Computed values

the gas-phase ligand exchange NiCl2 + SiH3N(CH3)2 → Ni(N(CH3)2)Cl + SiH3Cl was studied in PW6B95-D3(BJ)//ωB97X-D3(BJ) (remark: not checked against measurements; the saddle lies below the separated products), where its H(TS) − H(separated reactants) at 298 K on the triplet (S = 1) surface equals 0.3 kJ mol⁻¹. the elementary step SiH2I2* + * → SiH2I* + I* on Mo(111) was studied in harmonic transition-state theory on rev-vdW-DF2 (remark: this method missed its lab check on barriers; it probably has a faster way to split; the saddle is mainly another motion than the bond's breaking; a reactant or product has no intact minimum; further bonds break past the saddle), where its log10 of the forward rate constant in s⁻¹ at 200 °C equals 12.6, its log10 of the forward rate constant in s⁻¹ at 300 °C equals 12.6 and its log10 of the forward rate constant in s⁻¹ at 400 °C equals 12.6. Within DD-r2SCAN, a Pb-on-Mg substitution in rock-salt MgO (N↑ − N↓ equivalent to 1 μB at q = +1 and 0 μB at q = 0) (remark: such values missed their lab check) is found to have a FWHM at 0 K of the luminescence from electron capture by a centre of charge +1 of 0.80 eV and a spectral width of the emission at T = 0 K (h⁺ capture, initial q = 0) of 0.73 eV. Within r2SCAN, cubic CuPd (Pm-3m, No. 221) (tensile axis ∥ [100], all other σij = 0) (remark: past the first instability in r2SCAN) is found to have a minimum phonon frequency over q-points commensurate with a small supercell at a tensile strain of 3.1% (excluding acoustic modes at Γ, imaginary given as negative) of -0.36 THz, a minimum phonon frequency over q-points commensurate with a small supercell at a tensile strain of 3.8% (excluding acoustic modes at Γ, imaginary given as negative) of -0.70 THz, a minimum phonon frequency over q-points commensurate with a small supercell at a tensile strain of 4.4% (excluding acoustic modes at Γ, imaginary given as negative) of -0.90 THz and a minimum phonon frequency over q-points commensurate with a small supercell at a tensile strain of 5.6% (excluding acoustic modes at Γ, imaginary given as negative) of -1.15 THz. Within optB88-vdW on rev-vdW-DF2 geometries, an ordered monolayer of the phosphonic acid C18H39O3P (R-PO(OH)2 → RPO3* + H2, R = octadecyl) on (111) face of bare iridium (3.93 molecules/nm², 1 per cell) (remark: this kind of calculation missed its lab check; such changes were mostly too negative; noisy by about 0.05 eV) is found to have a work-function modification Δϕ due to the coating of -1.66 eV. Within RPBE//rev-vdW-DF2, the reaction Ru(C6H6)(tmm)* → Ru(C6H6)* + tmm* on Ru(0001) precovered with 7.5 NH per nm² (1.59 nm² cell, tmm: trimethylenemethane) (remark: the layer has a lower arrangement that the search missed; the barrier may be too high, as the path starts above the reactants' lowest state; the reactant is unbound in this method, so this means little) is found to have an activation energy (Ea) relative to the adsorbed reactant state of 2.27 eV. Within G0W0@ωB97X-D3(BJ)//ωB97X-D3(BJ), gaseous TeMe(CF3) (name: methyl(trifluoromethyl)tellurium) is found to have a binding energy of the occupied level numbered 1 from the HOMO, degenerate sets counted once of 8.7 eV. Within r2SCAN+rVV10 on rescaled rev-vdW-DF2 geometries, the Mg_Si defect 1.9 Å beneath the Co/Si-terminated (110) surface of CoSi2 (remark: the same calculation in rev-vdW-DF2 missed its lab check on pure metals) is found to have an E_sub (Mg replacing Si, solid Mg and Si as references) of 1.56 eV and an E_seg (vs. equivalent site 3.8 Å deep, negative when this site is preferred) of 0.10 eV. An O atom (bonded to 2 In and 1 Ga; 3.93 Å from the defect) at an O vacancy (charge 0; the missing O was bonded to 2 In and 1 Ga; nearest metals In at 1.3 Å, In at 1.9 Å, Ga at 2.6 Å, Zn at 3.1 Å and In at 3.9 Å) in amorphous In-Ga-Zn oxide (In:Ga:Zn = 4:1:1) was studied in r2SCAN (remark: not checked against measurements; a learned potential made the glass; with the core hole its sign may differ), where its O 1s binding energy shift without final-state effects, relative to the O average in the defect-free film equals -0.09 eV and its O 1s binding energy shift in the initial-state approximation, relative to the same atom without the defect equals -0.09 eV. layered hexagonal (held flat) ZnS with Ca on 16.7% of the cation sites (stress-free, one quasi-random Zn40Ca8S48 cell) was studied in PBEsol (remark: not checked against measurements), where its energy relative to the wurtzite phase equals 230.1 meV per formula unit. Within HSE06 on r2SCAN geometries, an H atom (neighbours In at 2.02 Å (which has 5 O), In at 2.13 Å (4 O), In at 2.40 Å (5 O); nearest O at 2.56 and 2.69 Å) at an O vacancy holding one H (charge +1; as H on metal; the missing O was bonded to 4 In; nearest metals In at 2.1 Å, In at 2.2 Å, In at 2.2 Å, In at 2.4 Å and In at 3.8 Å) in a-In-Zn-O (cation ratio In:Zn = 5:1) (remark: such values missed their lab check, which had only other elements; a learned potential made the glass; includes a lasting rearrangement of the glass) is found to have a NQCC C_Q for ²H of 0.035 MHz and an EFG asymmetry parameter η of 0.08. Within HSE06 + one-dimensional multiphonon theory, a complex of a C-on-O substitution and interstitial H in alpha-Al2O3 (N↑ − N↓ equivalent to 1 μB at q = -2 and 0 μB at q = -3) (remark: one charge is never the lowest (negative U); the pair isn't bound at some charges; the carrier changes its orbital on the way; from an extrapolated curve; other routes probably dominate; such values missed their lab check badly, and real capture can be far faster) is found to have a σp(T = 300 K) for direct multiphonon capture of a hole at a defect of charge -3 of 5.4e-24 cm², a σp(T = 150 K) for direct multiphonon capture of a hole at a defect of charge -3 of 1.4e-24 cm², a σp(T = 450 K) for direct multiphonon capture of a hole at a defect of charge -3 of 4.6e-23 cm², a direct multiphonon hole capture coefficient at 300 K for the defect in charge state -3 of 4.3e-17 cm³/s and an Ea(σp) near 300 K, q = -3 before capture of 0.11 eV. a vacant Al site close to the coherent, pseudomorphic Al0.25Ga0.75N/GaN(0001) interface (Al0.25Ga0.75N side of interface 2, which is the N-polar (000-1) face of GaN, 3.5 Å in, 4 N nearest neighbours) was studied in TASK (remark: one site in one model; one charge is only metastable; the defect moves or rebonds away from this site; the same calculation in HSE06 missed its lab check), where its +4/+3 CTL relative to the GaN VBM equals -0.53 eV. Within r2SCAN, an O atom (bonded to 1 In and 2 Ga; 2.93 Å from the defect) at interstitial H (charge -1; as H on metal; nearest metals In at 1.7 Å, Ga at 2.3 Å, Ga at 2.7 Å, Ga at 2.9 Å and Ga at 3.0 Å) in amorphous In-Ga oxide (In:Ga = 1:5) (remark: not checked against measurements; a learned potential made the glass; usually not the lowest form at this charge; includes a lasting rearrangement of the glass; without the cell's charged background, about 0.2 eV higher per unit of positive charge; with the core hole its sign may differ) is found to have an O 1s binding energy shift without final-state effects, relative to the O average in the defect-free film of 0.15 eV and an O 1s binding energy shift in the initial-state approximation, relative to the same atom without the defect of 0.29 eV. Within r2SCAN+rVV10//rev-vdW-DF2, the reaction HI* → H* + I* on Si-terminated tetragonal MoSi2(112) precovered with 6.5 I per nm² (surface cell area 1.24 nm²) (remark: the same calculation in rev-vdW-DF2 missed its lab check on clean surfaces' barriers; the surface itself rearranges; the layer has a lower arrangement that the search missed) is found to have an activation energy (Ea) relative to the adsorbed reactant state of 0.42 eV. Within RPBE, S diffusion along the Σ11 (113)[1-10] symmetric tilt grain boundary in fcc Ag (remark: the same calculation in r2SCAN missed its lab check) is found to have an Arrhenius activation energy for diffusion along [1-10], including any point-defect formation term of 0.80 eV, an Arrhenius activation energy for diffusion along [33-2], including any point-defect formation term of 0.95 eV, an activation energy in the easiest direction minus the bulk value of -0.10 eV and an effective boundary activation energy with segregation, Qgb + E_seg, minus the bulk activation energy (lowest-Q direction) of -0.18 eV.